Calculated properties

AlInN<sub>2</sub> (R-3m), under uniaxial strain of +2.25% in the [0001] direction by SCAN => strain energy 6.925 meV atom⁻¹, stress along the uniaxial loading direction (positive for tension) 10.46 GPa
B<sub>2</sub>GaN<sub>4</sub>Sc (Amm2) by MACE-MPA-0 (machine-learned potential) => compression modulus 224 GPa
GaInLu<sub>3</sub>N<sub>5</sub> (R3m) by DFT-LDA => calculated E<sub>g</sub>^dir 1.466 eV
CsCl-type CuY, under 3 GPa by GGA-PBE => near-Fermi-level density of states (DOS, window half-width ≈ 0.2 eV) 0.571 states/eV per atom, mean Fermi velocity ⟨v<sub>F</sub>⟩ 5.970 10⁵ m/s
LaO<sub>6</sub>Y<sub>3</sub> (P3m1) by GGA-PBEsol => m<sub>h</sub>* (harmonic average over directions) 1.072 mₑ
Co<sub>5</sub>Pd (Amm2) by MEAM (force field) (remark: without LO-TO splitting) => highest phonon wavenumber at q = 0 (without LO–TO splitting) 336 cm^-1
Hf2Rh (I4/mcm), +2% biaxial strain in the (100) plane by GGA-PBEsol => V/N 19.2 Å3/atom
ReO3-type tungstia, biaxial ε<sub>∥</sub> = -3%, (110) plane by PET-OMAD-S (machine-learned potential) (remark: without LO-TO splitting) => highest phonon wavenumber at q = 0 (without LO–TO splitting) 723 cm^-1